Calculations on an O atom (bonded to 1 In and 2 Ga at 1.82 to 2.30 Å) in InGaZnO4 (amorphous, quench rate = 270 K/ps) (defect-free, melt-quenched sample 8) with HSE06 on r2SCAN geometries (remark: such values missed their lab check; a learned potential made the glass) yield a ¹⁷O quadrupolar coupling constant C_Q of 5.60 MHz.